At the LAK on r2SCAN geometries level, an O atom (bonded to 1 Ga and 3 Zn; 3.15 Å from the defect) at an O vacancy with one H 2.8 Å away (charge -1; as H on metal; the missing O was bonded to 2 Ga and 1 Zn; the metals nearest to the vacant site are Ga at 1.5 Å, Zn at 1.9 Å, Ga at 2.1 Å, Zn at 3.3 Å and Ga at 3.4 Å) in gallium zinc oxide (amorphous, 1 Ga per 1 Zn) (remark: such values missed their lab check; a learned potential made the glass; metals trap two of the electrons) shows a nuclear quadrupole coupling constant C_Q of ¹⁷O of -3.61 MHz.
At the HSE06 on r2SCAN geometries level, an O atom (bonded to 2 In and 2 Zn; 2.95 Å from the defect) at an O vacancy (charge +2; the missing O was bonded to 2 In and 1 Zn; nearest metals Zn at 2.3 Å, In at 2.3 Å, In at 2.5 Å, Zn at 3.0 Å and Zn at 3.1 Å) in indium zinc oxide (amorphous, 5 In per 1 Zn) (remark: such values missed their lab check; a learned potential made the glass) shows a nuclear quadrupole coupling constant C_Q of ¹⁷O of 1.41 MHz.
At the r2SCAN with semicore states level, an O atom (bonded to 1 In and 2 Ga at 1.81 to 2.05 Å) in indium gallium oxide (amorphous, 1 In per 5 Ga) (defect-free quenched configuration #4) (remark: such values missed their lab check; a learned potential made the glass) shows a nuclear quadrupole coupling constant C_Q of ¹⁷O of 6.07 MHz.
According to LAK on r2SCAN geometries, an O atom (bonded to 3 Ga at 1.86 to 2.21 Å) in amorphous Ga-Zn oxide (Ga:Zn = 2:1) (defect-free, quenched sample 4) (remark: such values missed their lab check; a learned potential made the glass) has a nuclear quadrupole coupling constant C_Q of ¹⁷O of 6.14 MHz.
According to r2SCAN with semicore states, an O atom (bonded to 1 In, 1 Ga and 2 Zn at 1.86 to 2.27 Å) in amorphous indium gallium zinc oxide with an atomic ratio of In:Ga:Zn = 1:3:6 (defect-free quenched configuration #6) (remark: such values missed their lab check; a learned potential made the glass) has a nuclear quadrupole coupling constant C_Q of ¹⁷O of 1.65 MHz.
At the LAK on r2SCAN geometries level, an O atom (bonded to 4 In; 2.72 Å from the defect) at interstitial H (charge +1; as a hydroxyl; nearest metals In at 2.5 Å, In at 2.5 Å, Ga at 2.5 Å, Ga at 2.5 Å and In at 2.9 Å) in amorphous indium gallium zinc oxide with an atomic ratio of In:Ga:Zn = 2:1:1 (remark: such values missed their lab check; a learned potential made the glass) shows a nuclear quadrupole coupling constant C_Q of ¹⁷O of 1.35 MHz.
According to r2SCAN with semicore states, an O atom (bonded to 3 In at 2.08 to 2.26 Å) in amorphous In-Ga-Zn oxide (In:Ga:Zn = 3:1:1) (defect-free, quenched sample 5) (remark: such values missed their lab check; a learned potential made the glass) has a nuclear quadrupole coupling constant C_Q of ¹⁷O of -3.99 MHz.
According to LAK on r2SCAN geometries, an O atom (bonded to 1 In and 3 Ga at 1.86 to 2.45 Å) in indium gallium oxide (amorphous, 1 In per 2 Ga) (defect-free quenched configuration #5) (remark: such values missed their lab check; a learned potential made the glass; the sign means little, as η is near 1) has a nuclear quadrupole coupling constant C_Q of ¹⁷O of -2.40 MHz.
At the r2SCAN meta-GGA level, an O atom (bonded to 2 In, 1 Ga and 1 Zn; to 1 In, 1 Ga and 1 Zn without the defect; 2.61 Å from the defect) at interstitial H (charge +1; as a hydroxyl; nearest metals Zn at 2.4 Å, In at 2.5 Å, Zn at 2.5 Å, Ga at 2.6 Å and Zn at 2.7 Å) in amorphous indium gallium zinc oxide with an atomic ratio of In:Ga:Zn = 3:2:1 (remark: such values missed their lab check; a learned potential made the glass) shows a nuclear quadrupole coupling constant C_Q of ¹⁷O of -4.27 MHz and an EFG asymmetry parameter η of 0.70.
According to r2SCAN with semicore states, an O atom (bonded to 3 Ga at 1.86 to 2.10 Å) in amorphous In-Ga-Zn oxide (In:Ga:Zn = 2:3:1) (defect-free, quenched sample 4) (remark: such values missed their lab check; a learned potential made the glass; the sign means little, as η is near 1) has a nuclear quadrupole coupling constant C_Q of ¹⁷O of 3.95 MHz.
According to LAK on r2SCAN geometries, an O atom (bonded to 1 In, 1 Ga and 1 Zn; 2.99 Å from the defect) at an O vacancy with one H 2.7 Å away (charge -1; as H on metal; the missing O was bonded to 1 Ga and 2 Zn; the metals nearest to the vacant site are Ga at 1.4 Å, Zn at 1.8 Å, Ga at 2.9 Å, Zn at 3.4 Å and Ga at 3.7 Å) in reduced-density amorphous InGaZnO₄ (ρ = 5.53 g cm⁻³) (remark: such values missed their lab check; a learned potential made the glass; metals trap two of the electrons, and in HSE06 such forms are almost never as stable as charge +1) has a nuclear quadrupole coupling constant C_Q of ¹⁷O of 4.26 MHz.
At the r2SCAN meta-GGA level, an O atom (bonded to 3 In and 1 Ga; 3.61 Å from the defect) at an O vacancy holding one H (charge +1; as H on metal; the missing O was bonded to 2 In and 2 Ga; nearest metals Ga at 1.6 Å, In at 2.2 Å, In at 2.3 Å, Ga at 2.6 Å and Ga at 3.6 Å) in indium gallium oxide (amorphous, 1 In per 1 Ga) (remark: such values missed their lab check; a learned potential made the glass) shows a nuclear quadrupole coupling constant C_Q of ¹⁷O of -4.00 MHz and an EFG asymmetry parameter η of 0.41.
At the r2SCAN meta-GGA level, an O atom (bonded to 1 In, 1 Ga and 2 Zn; 3.46 Å from the defect) at interstitial H (charge +1; as a hydroxyl; nearest metals Ga at 2.3 Å, Zn at 2.4 Å, Zn at 2.4 Å, Ga at 2.7 Å and Ga at 3.0 Å) in amorphous indium gallium zinc oxide with an atomic ratio of In:Ga:Zn = 1:4:1 (remark: such values missed their lab check; a learned potential made the glass) shows a nuclear quadrupole coupling constant C_Q of ¹⁷O of 2.01 MHz and an EFG asymmetry parameter η of 0.85.
According to LAK on r2SCAN geometries, an O atom (neighbours Zn at 2.01 Å (which has 4 O), In at 2.07 Å (4 O), In at 2.23 Å (6 O), In at 2.30 Å (6 O); 3.77 Å from the defect) at an O vacancy holding one H (charge -1; as H on metal; the missing O was bonded to 2 In and 1 Ga; nearest metals Ga at 1.6 Å, In at 1.6 Å, In at 2.8 Å, Ga at 3.2 Å and Zn at 3.5 Å) in amorphous indium gallium zinc oxide with an atomic ratio of In:Ga:Zn = 2:1:2 (remark: such values missed their lab check; a learned potential made the glass; it may ionize in a larger cell; metals trap two of the electrons, and in HSE06 such forms are almost never as stable as charge +1) has a nuclear quadrupole coupling constant C_Q of ¹⁷O of 1.97 MHz and an EFG asymmetry parameter η of 0.51.
According to r2SCAN meta-GGA, an O atom (bonded to 2 Ga and 1 Zn; 3.84 Å from the defect) at interstitial H (charge +1; as a hydroxyl; nearest metals Ga at 2.4 Å, Zn at 2.6 Å, Ga at 2.6 Å, Zn at 3.1 Å and Ga at 3.1 Å) in gallium zinc oxide (amorphous, 5 Ga per 1 Zn) (remark: such values missed their lab check; a learned potential made the glass; includes a lasting rearrangement of the glass) has a nuclear quadrupole coupling constant C_Q of ¹⁷O of 5.68 MHz and an EFG asymmetry parameter η of 0.42.
According to LAK on r2SCAN geometries, an O atom (bonded to 1 In and 3 Zn at 1.91 to 2.22 Å) in indium zinc oxide (amorphous, 1 In per 2 Zn) (defect-free quenched configuration #4) (remark: such values missed their lab check; a learned potential made the glass) has a nuclear quadrupole coupling constant C_Q of ¹⁷O of -1.17 MHz.
At the r2SCAN meta-GGA level, an O atom (bonded to 4 In; 3.34 Å from the defect) at an O vacancy (charge 0; the missing O was bonded to 4 In; nearest metals In at 1.7 Å, In at 2.0 Å, In at 2.5 Å, In at 2.9 Å and Zn at 3.7 Å) in amorphous In-Ga-Zn oxide (In:Ga:Zn = 10:1:1) (remark: such values missed their lab check; a learned potential made the glass; the sign means little, as η is near 1) shows a nuclear quadrupole coupling constant C_Q of ¹⁷O of 2.44 MHz and an EFG asymmetry parameter η of 0.93.
At the HSE06 on r2SCAN geometries level, an O atom (neighbours Zn at 1.99 Å (which has 4 O), Zn at 2.01 Å (3 O), In at 2.10 Å (4 O), Zn at 2.32 Å (4 O); 2.94 Å from the defect) at interstitial H (charge -1; as H on metal; nearest metals Zn at 1.6 Å, In at 2.0 Å, In at 2.7 Å, Zn at 2.7 Å and Zn at 2.8 Å) in indium zinc oxide (amorphous, 1 In per 1 Zn) (remark: such values missed their lab check; a learned potential made the glass; usually not the lowest form at this charge; includes a lasting rearrangement of the glass) shows a nuclear quadrupole coupling constant C_Q of ¹⁷O of 4.01 MHz and an EFG asymmetry parameter η of 0.40.
According to r2SCAN with semicore states, an O atom (bonded to 4 Zn at 1.93 to 1.96 Å) in gallium zinc oxide (amorphous, 1 Ga per 5 Zn) (defect-free quenched configuration #6) (remark: such values missed their lab check; a learned potential made the glass; the sign means little, as η is near 1) has a nuclear quadrupole coupling constant C_Q of ¹⁷O of 1.41 MHz.
At the HSE06 on r2SCAN geometries level, an O atom (bonded to 3 In and 1 Ga; 2.72 Å from the defect) at interstitial H (charge -1; as H on metal; nearest metals Ga at 1.6 Å, In at 2.1 Å, Ga at 3.0 Å, Ga at 3.1 Å and Ga at 3.4 Å) in indium gallium oxide (amorphous, 2 In per 1 Ga) (remark: such values missed their lab check; a learned potential made the glass; usually not the lowest form at this charge; the sign means little, as η is near 1) shows a nuclear quadrupole coupling constant C_Q of ¹⁷O of 1.96 MHz.
At the LAK on r2SCAN geometries level, an O atom (bonded to 2 In and 1 Ga; to 2 In, 1 Ga and 1 Zn without the defect; 2.84 Å from the defect) at an O vacancy (charge +2; the missing O was bonded to 2 In and 2 Zn; nearest metals In at 2.4 Å, In at 2.4 Å, Zn at 2.6 Å, Zn at 3.4 Å and Zn at 3.5 Å) in amorphous In-Ga-Zn oxide (In:Ga:Zn = 2:1:3) (remark: such values missed their lab check; a learned potential made the glass) shows a nuclear quadrupole coupling constant C_Q of ¹⁷O of 3.91 MHz.
According to HSE06 on r2SCAN geometries, an O atom (bonded to 1 In, 1 Ga and 1 Zn; 3.92 Å from the defect) at an O vacancy holding two H (charge 0; as two H on metals; the missing O was bonded to 2 In, 1 Ga and 1 Zn; nearest metals Zn at 2.1 Å, In at 2.2 Å, Ga at 2.3 Å, In at 2.4 Å and In at 3.3 Å) in amorphous indium gallium zinc oxide with an atomic ratio of In:Ga:Zn = 1:2:1 (remark: such values missed their lab check; a learned potential made the glass) has a nuclear quadrupole coupling constant C_Q of ¹⁷O of 3.94 MHz.
According to LAK on r2SCAN geometries, an O atom (bonded to 3 In and 1 Zn at 2.04 to 2.27 Å) in amorphous indium gallium zinc oxide with an atomic ratio of In:Ga:Zn = 5:1:3 (defect-free quenched configuration #6) (remark: such values missed their lab check; a learned potential made the glass) has a nuclear quadrupole coupling constant C_Q of ¹⁷O of 1.71 MHz.
At the HSE06 on r2SCAN geometries level, an O atom (bonded to 2 In and 2 Zn; 3.03 Å from the defect) at an O vacancy with one H 3.3 Å away (charge -1; as H on metal; the missing O was bonded to 3 In and 1 Zn; the metals nearest to the vacant site are In at 1.8 Å, In at 1.9 Å, In at 2.0 Å, In at 3.4 Å and In at 3.5 Å) in indium zinc oxide (amorphous, 2 In per 1 Zn) (remark: such values missed their lab check; a learned potential made the glass; metals trap two of the electrons, and in HSE06 such forms are almost never as stable as charge +1) shows a nuclear quadrupole coupling constant C_Q of ¹⁷O of 1.46 MHz.
According to HSE06 on r2SCAN geometries, an O atom (bonded to 3 In; to 4 In without the defect; 2.44 Å from the defect) at an O vacancy (charge 0; the missing O was bonded to 3 In; nearest metals In at 1.6 Å, In at 1.8 Å, In at 2.3 Å, Ga at 3.6 Å and In at 3.8 Å) in amorphous In-Ga oxide (In:Ga = 3:1) (remark: such values missed their lab check; a learned potential made the glass) has a nuclear quadrupole coupling constant C_Q of ¹⁷O of 4.88 MHz.
According to LAK on r2SCAN geometries, an O atom (bonded to 2 In and 2 Ga; 3.89 Å from the defect) at an O vacancy (charge +2; the missing O was bonded to 2 In and 2 Zn; nearest metals Zn at 2.1 Å, In at 2.2 Å, In at 2.6 Å, Zn at 2.8 Å and Zn at 3.1 Å) in amorphous In-Ga-Zn oxide (In:Ga:Zn = 5:1:6) (remark: such values missed their lab check; a learned potential made the glass) has a nuclear quadrupole coupling constant C_Q of ¹⁷O of 2.63 MHz.
At the LAK on r2SCAN geometries level, an O atom (bonded to 2 In and 2 Zn; 3.31 Å from the defect) at interstitial H (charge -1; as H on metal; nearest metals Zn at 1.6 Å, In at 1.9 Å, Zn at 2.7 Å, Zn at 3.0 Å and Zn at 3.1 Å) in amorphous In-Zn oxide (In:Zn = 1:3) (remark: such values missed their lab check; a learned potential made the glass; usually not the lowest form at this charge) shows a nuclear quadrupole coupling constant C_Q of ¹⁷O of 1.81 MHz.
At the r2SCAN meta-GGA level, an O atom (bonded to 1 Ga and 3 Zn; 2.88 Å from the defect) at an O vacancy (charge +2; the missing O was bonded to 1 Ga and 3 Zn; nearest metals Zn at 2.5 Å, Zn at 2.7 Å, Zn at 2.8 Å, Zn at 2.9 Å and Ga at 3.0 Å) in gallium zinc oxide (amorphous, 1 Ga per 2 Zn) (remark: such values missed their lab check; a learned potential made the glass; includes a lasting rearrangement of the glass) shows a nuclear quadrupole coupling constant C_Q of ¹⁷O of 3.49 MHz and an EFG asymmetry parameter η of 0.74.
At the LAK on r2SCAN geometries level, an O atom (bonded to 3 Ga at 1.81 to 1.89 Å) in amorphous indium gallium zinc oxide with an atomic ratio of In:Ga:Zn = 1:3:2 (defect-free quenched configuration #6) (remark: such values missed their lab check; a learned potential made the glass) shows a nuclear quadrupole coupling constant C_Q of ¹⁷O of 5.45 MHz.
At the HSE06 on r2SCAN geometries level, an O atom (bonded to 4 In; 1.74 Å from the defect) at interstitial H (charge +1; as a hydroxyl; nearest metals In at 2.6 Å, In at 2.6 Å, In at 2.6 Å, In at 2.7 Å and In at 2.8 Å) in non-crystalline In₂O₃ (remark: such values missed their lab check; a learned potential made the glass) shows a nuclear quadrupole coupling constant C_Q of ¹⁷O of 3.43 MHz.